Computed values

With DFT-HSE06, we obtain for Zr<sub>3</sub>AlCN (P-3m1) a density of states within about 0.4 eV of the Fermi level of 0.308 states/eV per atom.

With DFT (LDA), we obtain for the neutral Sn<sub>La</sub> defect (site 1 of 2) in La<sub>8</sub>Sn<sub>5</sub>Te (I-4) (cell size N<sub>atoms</sub> = 28) a density of states within about 0.4 eV of the Fermi level of 0.705 states/eV per atom.

Calculations on Si substituting for Al in MgAu4Zn2Al (R-3m) (1 in 4) with vdW-DF2 yield a density of states within about 0.4 eV of the Fermi level of 0.270 states/eV per atom.

Calculations on Ag substituting for Hf in 1T-HfTe2 (P-3m1) (1 in 9) with rVV10 yield a density of states within about 0.4 eV of the Fermi level of 0.345 states/eV per atom.

Calculations on the neutral V<sub>Zr</sub> defect in ZrCo<sub>4</sub>P<sub>2</sub> (P4<sub>2</sub>/mnm) (cell size N<sub>atoms</sub> = 28) with BEEF-vdW yield a density of states within about 0.4 eV of the Fermi level of 1.079 states/eV per atom, a spin polarisation near the Fermi level of -1.78 %, a net spin moment of the cell of 0.943 μB and a largest spin moment on one atom of 0.072 μB.

Calculations on the P<sub>C</sub> defect (site 6 of 6) in GeSiC<sub>3</sub> (Cm) (1/18 substitution) with rSCAN yield a density of states within about 0.4 eV of the Fermi level of 0.126 states/eV per atom.

With WC, we obtain for the Fe<sub>Ni</sub> defect in Sc<sub>3</sub>Ru<sub>2</sub>Ni (P4/mmm) (1/4 substitution) a density of states within about 0.4 eV of the Fermi level of 0.650 states/eV per atom, a spin polarisation near the Fermi level of -20.94 %, a net spin moment of the cell of 2.318 μB and a largest spin moment on one atom of 2.404 μB.

Calculations on the Al<sub>Ni</sub> defect in Ni<sub>3</sub>ZnSi<sub>2</sub> (P6/mmm) (1/18 substitution) with DFT-PBEsol yield a density of states within about 0.4 eV of the Fermi level of 0.368 states/eV per atom.

Calculations on ZrTaIr2 (P4/mmm) with DFT (LDA) yield a density of states within about 0.4 eV of the Fermi level of 0.744 states/eV per atom.

With vdW-DF-C09, we obtain for the As<sub>C</sub> defect (site 1 of 3) in SnSi<sub>5</sub>C<sub>3</sub>Ge<sub>3</sub> (Pmm2) (1/12 substitution) a density of states within about 0.4 eV of the Fermi level of 0.106 states/eV per atom.

Calculations on a neutral Si-on-Mg antisite (site 2 of 2) in Mg2YSi2 (P4/mmm) (30-atom cell) with vdW-DF3-opt2 yield a density of states within about 0.4 eV of the Fermi level of 0.385 states/eV per atom.

Calculations on the Ga<sub>Zn</sub> defect (9-fold site) in Y<sub>3</sub>Zn<sub>4</sub>Al<sub>7</sub> (C2/m) (1/12 substitution) with DFT-HSE06 yield a density of states within about 0.4 eV of the Fermi level of 0.295 states/eV per atom.

With DFT-PBEsol, we obtain for the neutral Cu<sub>i</sub> defect in Rb<sub>2</sub>OsF<sub>6</sub> (P-3m1) (cell size N<sub>atoms</sub> = 27) a density of states within about 0.4 eV of the Fermi level of 0.416 states/eV per atom, a spin polarisation near the Fermi level of -84.30 %, a net spin moment of the cell of 5 μB and a largest spin moment on one atom of 1.141 μB.

Calculations on Ta-site vanadium (site 2 of 2) in Ta<sub>2</sub>NbWS<sub>8</sub> (P3m1) (1/6 substitution) with DFT-HSE06 (remark: doubtful: the cells may be in different spin or electronic states, so their differences needn't come from the stated change) yield a density of states within about 0.4 eV of the Fermi level of 0.175 states/eV per atom.

Calculations on Ti<sub>2</sub>VC<sub>2</sub> (C2/m) with DFT-PBEsol yield a density of states within about 0.4 eV of the Fermi level of 0.561 states/eV per atom.

With DFT-r2SCAN, we obtain for the neutral V<sub>Sc</sub> defect in YScTe (P4/nmm) (cell size N<sub>atoms</sub> = 24) a density of states within about 0.4 eV of the Fermi level of 0.746 states/eV per atom.